Compound & Space group & Theory & Result \\
\hline
nickel cobalt palladium telluride Ni$_2$CoPdTe$_6$ & R3 & DFT-r2SCAN & mean Ni Bader volume 12.8 Å^3; mean Co Bader volume 12.5 Å^3; mean Pd Bader volume 18.4 Å^3; mean Te Bader volume 27.6 Å^3 \\
BeHBr & Cmc21 & r2SCAN+rVV10 shifted to the HSE06 gap & refractive index along the a axis at 589 nm 1.92; n$_b$(589 nm) 1.82; c-axis refractive index at 589 nm 1.77 \\
scandium cobalt boride Sc$_2$CoB$_6$ & Pbam & DFT-r2SCAN & compression modulus 206 GPa \\
magnesium manganese telluride Mg$_3$MnTe$_4$ & Pmn2$_1$ & r2SCAN+rVV10 & slope of E$_g$ versus pressure -31.6 meV/GPa; calculated volumetric deformation potential of the energy gap 1.26 eV; calculated a$_V$ (lowest direct gap) 1.21 eV; normalized volume derivative of the magnetic moment, (V/M)(dM/dV) 0.03; bulk modulus under hydrostatic loading 39.7 GPa \\
C$_{16}$H$_6$CuN$_8$ & P$\bar{1}$ & r2SCAN+rVV10 & color coordinate L* 37; CIELAB a* 4; CIELAB b* 4; CIELAB chroma C* 5 \\
AgWSbO6 & P-31c & DFT-r2SCAN & elastic stiffness constant C$_{11}$ 219 GPa; elastic stiffness constant C$_{12}$ 141 GPa; elastic stiffness constant C$_{13}$ 34.7 GPa; elastic stiffness constant C$_{33}$ 61.5 GPa; elastic stiffness constant C$_{44}$ 10.7 GPa; elastic stiffness constant C$_{15}$ 0.2 GPa \\
Ag2In4Ga & C2/m & DFT-r2SCAN & electronic density of states at the Fermi level N(E$_F$) 0.37 per eV per atom \\
K3BiO3 & I-43m & DFT-r2SCAN & slope of E$_g$ versus pressure -10.5 meV/GPa; calculated volumetric deformation potential of the energy gap 0.31 eV; calculated a$_V$ (lowest direct gap) 0.33 eV; bulk modulus under hydrostatic loading 29.3 GPa \\